{"compound": "bare (111) face of copper", "system": "bis(ethylcyclopentadienyl)ruthenium adsorbed on a full inhibitor layer of butanoic acid (bound by nPrCOOH → C4H7O2* + ½ H2; 6.1 per nm²), 1.48 nm² cell", "method": "r2SCAN+rVV10", "shortest H···H distance between the molecule and an inhibitor [Å]": 2.31, "z(Ru, precursor) − z(top heavy atom, undisturbed layer) [Å]": 4.0, "net Bader charge of the adsorbed molecule [e]": 0.00}
{"compound": "clean TiN(100)", "system": "reaction [C6H5N]H* + InCp → [C6H5N]In* + CpH (InCp = (cyclopentadienyl)indium) at a full inhibitor layer of aniline (bound by aniline → C6H6N* + ½ H2; 4.5 per nm²), less one molecule per cell,, 1.78 nm² cell, gas at 10 Pa", "method": "transition-state theory on r2SCAN+rVV10", "remark": "not checked against measurements; its electronic state is in doubt; with estimated vibrations", "activation energy of the reaction from the adsorbed state, from the local Arrhenius slope at 250 °C [eV]": 1.30, "log10 of the attempt frequency for reaction from the adsorbed state in s⁻¹ at 250 °C": 12.5, "log10 of the rate constant from the adsorbed state in s⁻¹ at 250 °C": 0.0}
{"compound": "amorphous SiO2 at 4.1 OH·nm⁻² bearing the O-Ru(EtCp)* species left when Ru(EtCp)(NC4H4) reacts with O-H* and loses its pyrrolyl ligand as pyrrole", "system": "reaction Ru(EtCp)* + H2 → RuH* + EtCpH, 1.45 nm² cell", "method": "optB88-vdW//r2SCAN+rVV10", "remark": "not checked against measurements; one patch of a glass that a learned potential made; the precursor's own reaction is doubtful; the reference surface relaxed to a lower form; the slab has a lower form", "reaction energy to the fully separated products, referenced to the separated reactants [eV]": 4.20, "energy of the separated products relative to the separated reactants, with surface annealing [eV]": 3.12}
{"compound": "amorphous HfO2 film surface with an areal OH density of 6.7/nm²", "system": "reaction O-[C3H9Si]* + Y(MeCp)3 → O-Y(MeCp)2* + [C3H9Si]MeCp (Y(MeCp)3 = tris(methylcyclopentadienyl)yttrium) at a full inhibitor layer of (dimethylamino)trimethylsilane (bound by SiMe3(NMe2) + H* → SiC3H9* + C2H7N; 2.5 per nm²), 1.19 nm² cell, gas at 10 Pa", "method": "transition-state theory on r2SCAN+rVV10", "remark": "not checked against measurements; from a constrained structure, not a true saddle; one patch of a glass that a learned potential made; the final products' energy is unknown; with estimated vibrations", "common logarithm of the net per-site reaction rate in s⁻¹ at 150 °C, competition from other reactions ignored": -38.8, "common logarithm of the net per-site reaction rate in s⁻¹ at 250 °C, competition from other reactions ignored": -32.0, "common logarithm of the net per-site reaction rate in s⁻¹ at 350 °C, competition from other reactions ignored": -27.4}
{"compound": "bare (0001) face of ruthenium", "system": "reaction HfCp2Me2 → C12H15Hf* + H* (by C-H scission; HfCp2Me2 = bis(cyclopentadienyl)dimethylhafnium) at a full inhibitor layer of butanethiol (bound by BuSH → C4H9S* + ½ H2; 5.7 per nm²), 1.57 nm² cell, gas at 10 Pa", "method": "transition-state theory on rev-vdW-DF2//r2SCAN+rVV10", "remark": "not checked against measurements; from a constrained structure, not a true saddle; the inhibitors move aside, over an unknown barrier; with estimated vibrations", "activation energy of the reaction from the adsorbed state, from the local Arrhenius slope at 250 °C [eV]": 5.48, "log10 of the rate constant from the adsorbed state in s⁻¹ at 250 °C": -42.2, "log10 of the reactive sticking probability at 250 °C": -56.4}
{"compound": "bare (110) face of tungsten", "system": "reaction AlMe2(OiPr) → AlC4H10O* + CH3* (AlMe2(OiPr) = isopropoxodimethylaluminium) at a full inhibitor layer of butanethiol (bound by BuSH → C4H9S* + ½ H2; 6.1 per nm²), 1.48 nm² cell", "method": "r2SCAN+rVV10", "remark": "not checked against measurements; the inhibitors move aside, over an unknown barrier; the top may be a constrained point on the way into the layer", "transition-state energy relative to the separated reactants [eV]": 2.88, "increase in TS energy caused by the inhibitor, relative to the uninhibited surface, each at its best site [eV]": 5.87}
{"compound": "amorphous Si3N4 with 4.3×10¹⁴ cm⁻² NH2 and 4.3×10¹⁴ cm⁻² NH", "system": "reaction Ru(tmm)(CO)3 → Ru(tmm)(CO)2* + CO (Ru(tmm)(CO)3 = tricarbonyl(trimethylenemethane)ruthenium) at a full inhibitor layer of pinacolborane (bound by HBpin + H* → BC6H12O2* + H2; 1.7 per nm²), 1.16 nm² cell, gas at 10 Pa", "method": "transition-state theory on r2SCAN+rVV10", "remark": "not checked against measurements; a spectator ligand has slipped on or left its metal; from a constrained structure, not a true saddle; its edge-sharing tetrahedra may be unusually reactive; one patch of a glass that a learned potential made; the constraint may raise the top; the slab has a lower form; with estimated vibrations", "common logarithm of the net per-site reaction rate in s⁻¹ at 150 °C, competition from other reactions ignored": -30.5, "common logarithm of the net per-site reaction rate in s⁻¹ at 250 °C, competition from other reactions ignored": -24.7, "common logarithm of the net per-site reaction rate in s⁻¹ at 350 °C, competition from other reactions ignored": -20.7}